Calculated properties

pristine Mo(110), Ru atom (bonded to 6 C, and to 4 Mo of the surface) of intact adsorbed RuCp2, adsorbate coverage of 0.89 per nm²
functional: r2SCAN+rVV10
remark: partly dissociated, with a bond stretched by over 18%
distance from Ru to its nearest bonded C neighbour: 2.23 Å
longest Ru–C bond: 2.34 Å
minimum Ru–Mo bond distance to the substrate: 2.51 Å
maximum bond length r_max(Ru–Mo_surf): 3.00 Å
z − z(top heavy atom of the adsorbate-free surface): 2.0 Å